Simulation summary

amorphous In-Ga-Zn oxide (In:Ga:Zn = 2:3:1), O atom (bonded to 3 Ga; 3.42 Å from the defect) at interstitial H (charge -1; as a hydroxyl; nearest metals Zn at 2.4 Å, In at 2.5 Å, In at 2.5 Å, Ga at 2.7 Å and Ga at 2.7 Å) by LAK on r²SCAN geometries (remark: such values missed their lab check; a learned potential made the glass; metals trap two of the electrons, and in HSE06 such forms are almost never as stable as charge +1) -> ¹⁷O C_Q 5.89 MHz
orthorhombic TiSi₂ (titanium silicide) (#63), vacancy-assisted W migration, on the Ti site, paired with a V_Ti, axes a < c < b by RPBE on r²SCAN geometries (remark: not checked against measurements) -> solute–vacancy binding enthalpy at 0 K (positive when the pair is bound) 0.26 eV
Ti diffusion along the Σ11 (113)[1-10] symmetric tilt grain boundary in bcc Mo by RPBE (remark: the same calculation in r2SCAN missed its lab check) -> activation enthalpy of diffusion in the [11̄0] direction, including any defect formation enthalpy 2.61 eV, activation enthalpy of diffusion in the [332̄] direction, including any defect formation enthalpy 2.84 eV, minimum activation energy over directions, referenced to bulk diffusion -1.48 eV, lowest grain-boundary diffusion activation energy relative to bulk, including the segregation energy -1.75 eV
(2×1)-reconstructed Si(100) surface with one Si–OH and one Si–H per dimer, all Si–OH on the same side of the row, C atom (in a molecule with no bond to the surface; bonded to 2 O and C) of intact adsorbed EtCOOH, adsorbed at an areal density of 0.85/nm² by r²SCAN ΔSCF on r²SCAN+rVV10 geometries (remark: not checked against measurements; the surface is metastable, as it has a lower form; at best metastable, as a reacted form is lower) -> initial-state part of the C 1s shift (relative to C bonded to 2 O and C in gaseous EtCOOH) 0.29 eV
amorphous mixed oxide of indium, gallium and zinc in the atomic proportions 1:1:4, O atom (bonded to 2 Ga and 1 Zn; 2.77 Å from the defect) at an O vacancy with one H 3.8 Å away (charge -1; as H on metal; the missing O was bonded to 1 In, 1 Ga and 2 Zn; the metals nearest to the vacant site are Zn at 1.6 Å, In at 1.6 Å, Zn at 2.1 Å, Zn at 2.4 Å and Ga at 2.9 Å) by LAK on r²SCAN geometries (remark: such values missed their lab check; a learned potential made the glass; it may ionize in a larger cell; metals trap two of the electrons, and in HSE06 such forms are almost never as stable as charge +1) -> ¹⁷O C_Q 4.68 MHz
bare monoclinic HfO2(001), surface Hf atom (bonded to 6 O; 0.8 Å below the adsorbate-free surface's top heavy atom) beside intact adsorbed iPrOH, coverage 0.95 per nm² by HSE06 ΔSCF on r²SCAN+rVV10 geometries (remark: its lab check passed, but had no case like this; the surface is metastable, as it has a lower form; at best metastable, as a reacted form is lower; a bond of the surface opens; less sure for a transition metal in a compound) -> E_B(Hf 4f7/2) − E_B(substrate Hf 4f7/2) -0.19 eV
second transition state of the wet acid etch step breaking the Si-N bond of the silicon nitride cluster SiF₃-N(SiH₃)₂ with H₃O⁺ in water, 6 further explicit waters, etchant at 1 mol/L, associative path; at this point: H transfer by B3LYP-D4/C-PCM -> silicon–nitrogen separation along the bond to the leaving group 1.731 Å, magnitude of the imaginary frequency ν‡ 452 1/cm
anatase (O₂Ti), point defect Y_Ti, charge 0, spin 1/2, about C2v symmetry, nucleus: Ti with 6 O at 1.82 to 2.14 Å, 2.14 Å from the atom with the most spin, mean of 2 alike by PBEsol on HSE06 geometries (remark: a lower, rearranged state exists) -> isotropic hyperfine parameter a for ⁴⁷Ti 2.35 MHz, axial component of the ⁴⁷Ti hyperfine tensor, (A∥ − a_iso)/2 -0.08 MHz, quadrupole coupling constant eQV_zz/h for titanium-47 26.8 MHz, N↑ − N↓ in the atom's Voronoi cell -0.019 electrons
Al-substituted rutile TiO₂ (8-f.u. supercell, 2 Al_Ti, 1 oxygen vacancy), most stable configuration found, (110)-oriented film coherently strained on MoO₂, P1 symmetry, ideal rutile axes with a ≤ b by r²SCAN+rVV10 (remark: not checked against measurements; the film keeps a shear from its dopants' order) -> length of lattice vector a 4.717 Å, lattice constant b 4.718 Å, unit cell parameter c 2.781 Å
Y₂Si₂O₇ glass, reaction Si-O + NH3 → Si-NH2 + H-O of one molecule with one Si-O bond, site selected as typical, Si–O distance 1.67 Å, first shell of 4 O for the attacked Si and 2 Si for the leaving O, Si–O–Si = 123° by r²SCAN on r²SCAN+rVV10 geometries (remark: not checked against measurements; a learned potential made the glass; other bonds change too; the search is unsure in glasses with a metal) -> pre-reactive complex energy relative to the separated reactants (free molecule and empty glass) 2.38 eV
otherwise clean InAs(110) surface, reaction H2(g) + CH3* → H* + CH4(g) (exchange with a surface group; the molecule's H atom bonds to the surface group's C atom, and the rest of the molecule stays on the surface) at a surface In atom, As-H at a neighbouring site, 1.57 nm² periodic surface cell by r²SCAN+rVV10 -> transition-state interatomic distance of the H–C bond made in the reaction 1.48 Å, d(H–H) at the TS (bond cleaved) 0.98 Å, R(In-C) in the transition-state geometry, bond broken 2.39 Å, lower bound on ν_imag at the transition state 1079 1/cm
C* on Al/Ru-terminated RuAl(110) by rev-vdW-DF2 -> d_min(C–Ru), adsorbate C to surface Ru 1.85 Å, d_min(C–Al), adsorbate C to surface Al 2.43 Å
Ge(001)-(2×1)-H surface, reaction SiH2Cl2(g) + H* → SiH2Cl* + HCl(g) (exchange with a surface group; the molecule's Si atom gives one of its own H atoms to the leaving group, and takes the surface's) at a surface Sn atom next to Ge, lateral cell area of 2.56 nm² by ωB97M-V//r²SCAN+rVV10 (remark: not checked against measurements) -> energy of adsorption before reaction, with negative values for bound states -0.35 eV, reaction energy with both reactants and products at infinite separation 0.51 eV, energy of the adsorbed products relative to the separated reactants, before desorption 0.21 eV, desorption energy of the volatile product 0.30 eV
interstitial H in amorphous Al-Sn-Zn oxide (Al:Sn:Zn = 1:2:4), mean over sites by HISS (remark: a learned potential made the glass; not checked against measurements; some of its traps are shallow in r2SCAN, and may ionise in a larger cell) -> charge-state transition level (+/−) under the CBM 0.05 eV
the reaction N2H4* → NH2NH* + H* on Ru(10-15) precovered with 1.8 (Cp) per nm², 1.69 nm² cell by RPBE//rev-vdW-DF2 (remark: not checked against measurements) -> reaction energy at infinite separation of the adsorbed species -0.68 eV
amorphous mixed oxide of indium, gallium and zinc in the atomic proportions 5:1:6, O atom (bonded to 2 In, 1 Ga and 1 Zn at 1.86 to 2.48 Å), defect-free, melt-quenched sample 7 by r²SCAN with semicore states (remark: such values missed their lab check; a learned potential made the glass) -> ¹⁷O C_Q 2.84 MHz
α-cristobalite SiO2(101) with 4.9 single silanols per nm², loss peak (mostly the O-H stretch of weakly hydrogen-bonded OH bonded to Si; the higher in wavenumber of 2 such) in the infrared difference spectrum (after less before, reacting groups only, field normal to the surface, 20 cm-1 line width) of the step Mo(CO)6 → Mo(CO)5* + CO, 1.6 nm² cell by r²SCAN+rVV10 (remark: such values missed their lab check in r2SCAN+rVV10; the product may have lower forms) -> wave number (harmonic) 3773 1/cm
a shorted capacitor of polar (Pca21) ZrO2 (001) between W(110) electrodes, 10 cation planes thick, bcc W strained to fit the film, abrupt single-domain model, polarization counted from cubic fluorite by RPBE on r²SCAN+rVV10 geometries (remark: not checked against measurements) -> internal electric field along the film normal (positive along the polarization) 1.2 MV/cm
amorphous mixed oxide of indium, gallium and zinc in the atomic proportions 5:1:3, O atom (bonded to 1 In and 3 Zn; 3.98 Å from the defect) at interstitial H (charge -1; as a hydroxyl; nearest metals In at 2.5 Å, In at 2.5 Å, Zn at 2.5 Å, In at 2.6 Å and In at 2.7 Å) by r2SCAN (remark: such values missed their lab check; a learned potential made the glass; it may ionize in a larger cell; metals trap two of the electrons, and in HSE06 such forms are almost never as stable as charge +1; includes a lasting rearrangement of the glass) -> ¹⁷O C_Q 2.07 MHz, η (EFG) 0.28
the aqueous cleavage of the Si-Ge bond of Si(GeH3)(SiH3)(OH)-GeH3 (a cluster model of SiGe) by HF, 3 further explicit waters, etchant at 1 mol/L, associative path by ωB97M-V/C-PCM//B3LYP-D4 (remark: this method missed its lab check; in ωB97M-V/SMD it lies below a neighboring minimum, so is no barrier from that side) -> free energy of TS1 with respect to the isolated reactants at 25 °C (Si–F formation with 2 H transfers) 67.0 kJ mol⁻¹
anatase TiO₂ co-doped with 1 Y and 1 V on Ti sites per 16 formula units, most stable of the configurations tested, unstressed, P1 space group by DD-PBE0 on r²SCAN+rVV10 geometries (remark: not checked against measurements) -> calculated VBM–CBM gap 3.39 eV
reaction AlCl* → Al* + Cl* on Al/Cu-terminated η2-CuAl(001) (axes b < c < a) by optB88-vdW//rev-vdW-DF2 (remark: this method puts whole depositions too far uphill) -> reaction energy at infinite separation of the adsorbed species -0.15 eV
adsorbate-free Pt(111) surface, ordered monolayer of the alkyne C10H18 (R-C≡CH → RCC* + ½ H2, R = octyl), 2-molecule cell, 4.28 molecules/nm² by optB88-vdW on rev-vdW-DF2 geometries (remark: this kind of calculation missed its lab check; such changes were mostly too negative; noisy by about 0.05 eV) -> work function shift ΔΦ on coating -2.46 eV
H2 adsorbed on Rh(111) precovered with 2.5 Me-amd per nm², 1.57 nm² cell, Me-amd: N,N'-dimethylacetamidinate by r²SCAN+rVV10//rev-vdW-DF2 (remark: the same calculation in rev-vdW-DF2 missed its lab check on clean surfaces; it may split as it lands; the slab's lower magnetic state isn't used) -> adsorption energy, with more negative values meaning stronger binding -0.53 eV
hydroxylated α-Al2O3(0001), with 15.3 bridging OH per nm², band of the Al-O stretch of OH bonded to two Al (mixed with the bend of OH bonded to two Al; the lower in wavenumber of 2 such; one mode per cell) at the reacting site after the step O-H* + Hf(MeCp)2Me(OMe) → O-Hf(MeCp)2(OMe)* + CH4, 1.4 nm² cell by rev-vdW-DF2 (remark: such values missed their lab check in r2SCAN+rVV10; the product may have lower forms; less sure, as it couples to atoms that were held) -> wave number (harmonic) 616 1/cm
amorphous mixed oxide of indium, gallium and zinc in the atomic proportions 2:1:3, O atom (bonded to 1 In, 1 Ga and 2 Zn; 2.80 Å from the defect) at interstitial H (charge -1; as a hydroxyl; nearest metals Zn at 2.3 Å, Zn at 2.4 Å, Ga at 2.7 Å, Zn at 2.9 Å and Ga at 3.0 Å) by r2SCAN (remark: not checked against measurements; a learned potential made the glass; it may ionize in a larger cell; metals trap two of the electrons, and in HSE06 such forms are almost never as stable as charge +1; without the cell's charged background, about 0.2 eV higher per unit of positive charge; with the core hole its sign may differ) -> O 1s binding energy shift in the initial-state approximation, relative to the O mean in the pristine film -0.29 eV, change in the atom's initial-state O 1s binding energy on introducing the defect -0.41 eV
amorphous mixed oxide of indium, gallium and zinc in the atomic proportions 1:4:1, O atom (neighbours Ga at 1.80 Å (which has 4 O), Zn at 1.89 Å (4 O), In at 2.19 Å (6 O); 3.69 Å from the defect) at interstitial H (charge -1; as H on metal; nearest metals Zn at 1.7 Å, In at 1.8 Å, Ga at 2.8 Å, Ga at 2.9 Å and Ga at 3.4 Å) by LAK ΔSCF on r²SCAN geometries (remark: not checked against measurements; a learned potential made the glass; usually not the lowest form at this charge; without the cell's charged background, about 0.2 eV higher per unit of positive charge) -> O 1s core-level binding energy shift relative to the O average in the defect-free film -0.70 eV
β-Ga₂O₃ (#12), Ca_Ga–V_Ga center, charge -1, spin 1/2, on the Ga site with 4 O at a mean 1.84 Å and the Ga site with 6 O at a mean 2.00 Å, about C1 symmetry, nucleus: Ga with 4 O at 1.83 to 1.85 Å, 3.96 Å from the atom with the most spin by DD-PBE0 on HSE06 geometries -> ⁶⁹Ga nuclear quadrupole coupling eQV_zz/h 16.8 MHz, N↑ − N↓ in the atom's Voronoi cell 0.001 electrons
bare ZrO₂(001) (monoclinic, rearranged, 0.9 O replaced per nm², 2 Cl added per O removed), A = 1.07 nm² per surface cell by HSE06//r²SCAN+rVV10 -> highest occupied energy level in the top half of the slab with respect to vacuum -8.98 eV, vacuum-referenced CBM projected on the upper half of the slab -3.43 eV
a shorted capacitor of polar (Pca21) Hf0.5Zr0.5O2 (001) between Ti-ended TiN(111) electrodes, 8 cation planes thick, ordered alloy, rock-salt TiN strained to fit the film, abrupt single-domain model, polarization counted from cubic fluorite, with Y in place of all the outermost cations and 1/2 O removed for each outermost cation at its top interface, polarized away from the top interface by PBEsol on r²SCAN+rVV10 geometries (remark: the same calculation in HSE06 missed its lab check; the film became distorted at an interface) -> electron Schottky barrier height with polarization pointing away from the interface 1.61 eV, electron Schottky barrier height with polarization pointing toward the interface 0.29 eV, hole SBH at the interface on the tail side of the polarization vector 2.39 eV, hole barrier Φ_h at the interface with positive bound polarization charge 3.72 eV
hexagonal La₂O₃, Ge_La–Oᵢ center, global-minimum configuration found for each charge state by HSE06 (remark: the pair may not be bound; not checked against measurements) -> defect level E(+1/-1) − E_v, hydrostatic strain with ΔV/V₀ = -1.5% 1.729 eV, defect level E(+1/-1) − E_v, hydrostatic strain with ΔV/V₀ = +1.5% 1.648 eV, ε(+1/-1) − E_VBM at -2% biaxial (001) strain 1.744 eV, ε(+1/-1) − E_VBM at +2% biaxial (001) strain 1.524 eV, (+1/-1) charge transition level above the VBM at -1% strain under uniaxial stress along [100], most favorable defect orientation 1.675 eV, (+1/-1) charge transition level above the VBM at +1% strain under uniaxial stress along [100], most favorable defect orientation 1.697 eV
Si₀.₅Ge₀.₅(100) with Si–OH and Ge–H on every dimer, alternating sides along the dimer row, Hf atom (bonded to 4 N, and to O of the surface) of intact adsorbed Hf(NMe2)4, adsorbed at an areal density of 0.82/nm² by r²SCAN ΔSCF on r²SCAN+rVV10 geometries (remark: not checked against measurements; one random arrangement of the alloy; at best metastable, as a reacted form is lower; less sure, as electrons probably drifted into a level that the hole pulls down; less sure for a transition metal in a compound) -> Hf 4f7/2 CLS (reference: Hf bonded to 4 N in gas-phase TDMAHf) -0.10 eV, core-hole screening contribution to the Hf 4f7/2 BE shift, referenced to Hf bonded to 4 N in gaseous tetrakis(dimethylamino)hafnium -1.10 eV